HSE06 hybrid DFT gives NaCaMnO4 (No. 63) a calculated band-gap energy of 3.58 eV.